Computed values

Compound	Symmetry	Theory	Remark	Highest phonon wavenumber at q = 0 (without LO–TO splitting) [cm^-1]
Be1 Mg1 P4 Si2	I-4	r²SCAN	without LO-TO splitting	519